Computed values

## bare (111) face of copper, bis(ethylcyclopentadienyl)ruthenium adsorbed on a full inhibitor layer of 1,2-ethanedithiol (bound by ethanedithiol → C2H5S2* + ½ H2; 6.1 per nm²), 1.48 nm² cell
r2SCAN+rVV10 results
remark: not checked against measurements
molecular adsorption energy (negative if bound): -0.74 eV

## bare (0001) face of ruthenium, tricarbonyl(trimethylenemethane)ruthenium adsorbed on a full inhibitor layer of 1-hexene (bound by BuCHCH2 → C6H11* + ½ H2; 4.4 per nm²), 1.57 nm² cell
optB88-vdW//r2SCAN+rVV10 results
remark: not checked against measurements
molecular adsorption energy (negative if bound): -0.73 eV

## amorphous HfO2 with 6.7 OH/nm², GaCl3 adsorbed on a full inhibitor layer of aniline (bound by aniline + OH* → C6H6N* + H2O; 4.2 per nm²), less one molecule per cell,, 1.19 nm² cell
ωB97M-V//r2SCAN+rVV10 results
remark: not checked against measurements; one patch of a glass that a learned potential made
molecular adsorption energy (negative if bound): -1.17 eV

## bare (110) face of molybdenum, AlCl3 adsorbed on a full inhibitor layer of butanethiol (bound by BuSH → C4H9S* + ½ H2; 5.9 per nm²), less one molecule per cell,, 1.54 nm² cell
optB88-vdW//r2SCAN+rVV10 results
remark: not checked against measurements; it binds more strongly between the inhibitors
molecular adsorption energy (negative if bound): -0.67 eV

## bare (0001) face of cobalt, dicarbonyl(cyclopentadienyl)cobalt adsorbed on a full inhibitor layer of butanethiol (bound by BuSH → C4H9S* + ½ H2; 6.1 per nm²), less one molecule per cell,, 1.47 nm² cell
r2SCAN+rVV10 results
remark: not checked against measurements
molecular adsorption energy (negative if bound): -0.46 eV

## clean TiN(100), bis(ethylcyclopentadienyl)ruthenium adsorbed on a full inhibitor layer of 1-octanethiol (bound by OctSH → C8H17S* + ½ H2; 5.6 per nm²), less one molecule per cell,, 1.78 nm² cell
rev-vdW-DF2//r2SCAN+rVV10 results
remark: not checked against measurements; the reference layer relaxed to a lower form
molecular adsorption energy (negative if bound): -0.52 eV

## bare (110) face of tungsten, dicarbonyl(methylcyclopentadienyl)(nitrosyl)molybdenum adsorbed on a full inhibitor layer of butanethiol (bound by BuSH → C4H9S* + ½ H2; 6.1 per nm²), less one molecule per cell,, 1.48 nm² cell
r2SCAN+rVV10 results
remark: not checked against measurements; it binds more strongly between the inhibitors; the reference layer relaxed to a lower form
molecular adsorption energy (negative if bound): -0.65 eV

## bare W2N(001) with the tetragonal β-Mo2N structure, bis(ethylcyclopentadienyl)ruthenium adsorbed, 1.46 nm² cell
RPBE//r2SCAN+rVV10 results
remark: not checked against measurements; crowded by its periodic images; its electronic state is in doubt; the adsorbed molecule has a nearly broken bond; the slab has a lower form
molecular adsorption energy (negative if bound): -0.31 eV

## bare C54-TiSi2(001) slab, H2O adsorbed on a full inhibitor layer of trimethoxy(propyl)silane (bound by Si(nPr)(OMe)3 → SiC5H13O2* + CH3O*; 1.3 per nm²), 1.57 nm² cell
optB88-vdW//r2SCAN+rVV10 results
remark: r2SCAN+rVV10 missed its lab check on layers' densities and losses; the slab has a lower form
molecular adsorption energy (negative if bound): -0.86 eV

## amorphous Si3N4 with 4.3 NH2 and 4.3 NH per nm², carrying the product of Ru(PhEt)(Et-chd) → Ru(PhEt)* + Et-chd, H2 adsorbed, 1.16 nm² cell
ωB97M-V//r2SCAN+rVV10 results
remark: not checked against measurements; includes a rearrangement of the surface; one patch of a glass that a learned potential made; the precursor's own reaction is doubtful; the reference surface relaxed to a lower form; the slab has a lower form
molecular adsorption energy (negative if bound): -0.22 eV

## amorphous SiO2 with 4.1 OH/nm², bis(ethylcyclopentadienyl)ruthenium adsorbed on a full inhibitor layer of phenylphosphonic acid (bound by PhPO3H2 + OH* → PC6H6O3* + H2O; 3.4 per nm²), less one molecule per cell,, 1.45 nm² cell
rev-vdW-DF2//r2SCAN+rVV10 results
remark: not checked against measurements; one patch of a glass that a learned potential made; the slab has a lower form
molecular adsorption energy (negative if bound): -0.76 eV

## bare cubic-phase TaN(100) with a distortion, tetrakis(ethylmethylamido)hafnium adsorbed, 1.54 nm² cell
RPBE//r2SCAN+rVV10 results
remark: not checked against measurements; a structure isn't fully relaxed; its electronic state is in doubt; the ideal slab's distortion is peculiar to this cell
molecular adsorption energy (negative if bound): 0.42 eV